First-principles data

- Co6Ni3Cu (space group Amm2), (010) facet, film thickness 12.3 Å: HSE06 hybrid DFT density of states N(E) averaged over approximately EF ± 0.2 eV 0.224 states/eV per atom, spin polarisation in the vicinity of the Fermi level -12.31 %, maximum site-projected spin moment 2.170 μB
- GeSbTe3 (space group R3m): r2SCAN-L density of states N(E) averaged over approximately EF ± 0.2 eV 0.525 states/eV per atom
- Ag5Cu3 (space group C2/m), (100) surface, 4.5 Å film: DFT-LDA (remark: doubtful) density of states N(E) averaged over approximately EF ± 0.2 eV 0.298 states/eV per atom
- Fe2Co2Al7 (space group C2/m), (100) surface, 8.9 Å film: HSE06 hybrid DFT density of states N(E) averaged over approximately EF ± 0.2 eV 0.157 states/eV per atom, maximum site-projected spin moment 3.268 μB
- MoGe2O6 (space group C2/c), (001) surface, 7.9 Å film: HSE06 hybrid DFT (remark: doubtful: the run may have ended in a false, metastable or unconverged electronic or spin state) density of states N(E) averaged over approximately EF ± 0.2 eV 0.158 states/eV per atom
- SrAuAg (space group Pnma), (110) facet, film thickness 4.0 Å: SG4 density of states N(E) averaged over approximately EF ± 0.2 eV 0.276 states/eV per atom
- TaMoSe4 (space group Pmma), 2D form, thickness of 2 layers: r2SCAN+D3(BJ) density of states N(E) averaged over approximately EF ± 0.2 eV 0.530 states/eV per atom
- YFe2Ge2 (space group I4/mmm), (100) facet, film thickness 5.9 Å: DFT (PBEsol) density of states N(E) averaged over approximately EF ± 0.2 eV 0.786 states/eV per atom, spin polarisation in the vicinity of the Fermi level -17.70 %, maximum site-projected spin moment 1.888 μB
- PtNi4Cu4 (space group I4/mmm), (110) facet, film thickness 10.7 Å: HSE03 density of states N(E) averaged over approximately EF ± 0.2 eV 0.556 states/eV per atom
- CaLa2Zn (space group Immm), (001) facet, film thickness 12.3 Å: vdW-DF-cx density of states N(E) averaged over approximately EF ± 0.2 eV 1.380 states/eV per atom
- Hf6GaBi2 (space group P-62m), (10-10) facet, film thickness 19.7 Å: HSE06 hybrid DFT density of states N(E) averaged over approximately EF ± 0.2 eV 0.497 states/eV per atom
- MgHf5N6 (space group C2/m), (010) surface, 9.5 Å film: vdW-DF2 density of states N(E) averaged over approximately EF ± 0.2 eV 0.426 states/eV per atom
- Zr3CoAl3Sn2 (space group P-62m), (10-10) facet, film thickness 18.1 Å: DFT (PBEsol) density of states N(E) averaged over approximately EF ± 0.2 eV 0.651 states/eV per atom, spin polarisation in the vicinity of the Fermi level -2.53 %, maximum site-projected spin moment 0.619 μB
- Co2GaGe2 (space group P-3m1), (0001) surface, 4.7 Å film: r2SCAN+rVV10 density of states N(E) averaged over approximately EF ± 0.2 eV 0.679 states/eV per atom
- SrIr2In2 (space group I4/mmm): r2SCAN meta-GGA density of states N(E) averaged over approximately EF ± 0.2 eV 0.430 states/eV per atom
- Hf4C3 (space group R-3m): DFT-LDA density of states N(E) averaged over approximately EF ± 0.2 eV 0.365 states/eV per atom
- Co2ZnAl3 (space group P4/mmm), (110) facet, film thickness 8.1 Å: HSE06 hybrid DFT density of states N(E) averaged over approximately EF ± 0.2 eV 0.193 states/eV per atom, spin polarisation in the vicinity of the Fermi level -22.38 %, maximum site-projected spin moment 1.638 μB
- Zn2Al7 (space group P-31m), (10-10) facet, film thickness 16.9 Å: HSE06 hybrid DFT (remark: doubtful) density of states N(E) averaged over approximately EF ± 0.2 eV 0.335 states/eV per atom
- HfCuZn (space group P-6m2), (11-20) facet, film thickness 8.6 Å: HSE06 hybrid DFT density of states N(E) averaged over approximately EF ± 0.2 eV 0.748 states/eV per atom
- Hf4Ru5Sn (space group P4/mmm), (101) facet, film thickness 9.5 Å: DFT (PBEsol) density of states N(E) averaged over approximately EF ± 0.2 eV 0.510 states/eV per atom
- ordered Hf0.5Ti1.5Ga (space group Pmc21), (110) facet, film thickness 9.5 Å: MS-B86bl density of states N(E) averaged over approximately EF ± 0.2 eV 1.132 states/eV per atom
- La3IrNi2Zn3 (space group P-62m): r2SCAN meta-GGA density of states N(E) averaged over approximately EF ± 0.2 eV 0.624 states/eV per atom
- Ti3Ir2Pd (space group P4/mmm), (101) surface, 11.1 Å film: DFT (PBEsol) density of states N(E) averaged over approximately EF ± 0.2 eV 1.024 states/eV per atom
- TaNiGa (space group I4mm), (100) facet, film thickness 11.4 Å: r2SCAN meta-GGA density of states N(E) averaged over approximately EF ± 0.2 eV 0.713 states/eV per atom